{"compound": "an As dangling bond (backed by two Ga) with added SH near the interface of Al2O3 on As-terminated GaAs(001)", "system": "0.7 Å into the GaAs from interface 1, the upper As-terminated (001) face of GaAs against Al2O3", "method": "r²SCAN", "remark": "one site in one model; the passivant doesn't stay bonded at the defect; the defect moves or rebonds away from this site; this method missed its lab check", "sulfur-hydrogen bond length, charge state 0 [angstrom]": 1.342, "sulfur–hydrogen harmonic stretching wavenumber, charge state 0 [1/cm]": 2660, "anharmonic S-H stretch wavenumber, charge state 0 [1/cm]": 2555, "S-D stretch frequency in the harmonic approximation, charge state 0 [1/cm]": 1910, "anharmonic S-D stretch wavenumber at charge state 0 [1/cm]": 1856}